crystal; symmetry; system; theory; remark; result
BeCN2; I-4m2; -; PET-OMat-S (machine-learned potential); -; volume 9.6 Å^3/atom
Sr5Mg4Zn; P4/mmm; (101) surface, 8.0 Å film; r²SCAN; doubtful; average DOS within approximately ±0.2 eV of the Fermi level 1.202 states/eV per atom